| formula | symmetry | system | method | remark | result |
|---|---|---|---|---|---|
| Sc$_2$ZnAl$_3$ | R$\bar{3}$m, #166 | +1.5% (0001) biaxial strain | HSE06 | - | computed energy band gap 0.00 eV |
| Si5Ge3Sn2 | R3m | - | LDA | - | mean density of states in a window of roughly ±0.2 eV centred on E$_F$ 0.070 states/eV per atom |
| hexagonal ZnTiO$_3$ | - | - | HSE06 | - | atomic volume 10.3 Å3/atom |
| LiPtIn$_2$ | Fm$\bar{3}$m, #225 | - | vdW-DF | without LO-TO splitting | maximum zone-center phonon frequency (no LO-TO splitting) 275 1/cm |
| VSnS$_3$Se | Pm, #6 | - | LDA | doubtful: it relaxed to a cell whose proportions differ from the given one's by over 8% | atomic volume 19.7 Å3/atom |
| ordered Mg$_{0.2}$Cd$_{0.8}$O | I4/m, #87 | -2% (100) biaxial strain | HSE06 | - | computed smallest valence-to-conduction band gap at the same k-point 2.713 eV; ⟨σ$_∥$⟩ (tension positive) -4.739 GPa |
| AgAuBr$_2$Cl$_2$ | P$\bar{1}$, #2 | -3% (001) biaxial strain | r2SCAN+D3(BJ) | - | atomic volume 25.3 Å3/atom |
| V$_5$MoSi$_2$ | P$\bar{4}$m2, #115 | - | OFR2 | doubtful: it includes the strain energy of another functional's geometry | ΔE$_f$ -0.48 eV per atom |
| GaSc2In2N5 | C2/m | - | PET-OMAD-S (machine-learned potential) | - | atomic volume 11.4 Å3/atom |
| YZrSb$_2$ | R$\bar{3}$m, #166 | - | r2SCAN+SOC | - | mean density of states in a window of roughly ±0.2 eV centred on E$_F$ 0.529 states/eV per atom; ⟨v$_F$⟩ 4.863 10⁵ m/s |
| B2 CoAl | Pm-3m | - | PBEsol | - | atomic volume 11.2 Å3/atom |
| Sc$_2$PN | P4/mmm, #123 | pressure: 1.5 GPa | r2SCAN | - | atomic volume 15.1 Å3/atom |
| K2ScSbS4 | P2/m | - | PBEsol | - | hole eff. mass (directional harmonic avg.) 0.586 m0; Hill shear modulus 29.73 GPa; polycrystalline Young's modulus (Hill) 73.99 GPa; Γ-point frequency of the computational cell's topmost phonon branch 289.4 1/cm; ν$_H$ 0.244; v$_L$ (polycrystal) 5.200 km/s |
| Mg$_2$CdZnTe$_4$ | Pmm2, #25 | +3.38% shear, axes [010] and [100] | r2SCAN | - | low-frequency dielectric constant 8.9 |
| BaVN3 | Cmcm | at 16 GPa | r2SCAN | without LO-TO splitting | maximum zone-center phonon frequency (no LO-TO splitting) 1258 1/cm |
| Ni$_3$In | P6$_3$/mmc, #194 | -2.4% uniaxial deformation along [1$\bar{1}$00] | r2SCAN+rVV10 | - | mean density of states in a window of roughly ±0.2 eV centred on E$_F$ 0.849 states/eV per atom; spin polarization P close to the Fermi level -61.18 %; largest on-site spin moment 0.346 Bohr magnetons; strain-induced change in total energy 4.139 meV per atom; uniaxial stress σ (positive in tension) -4.456 GPa |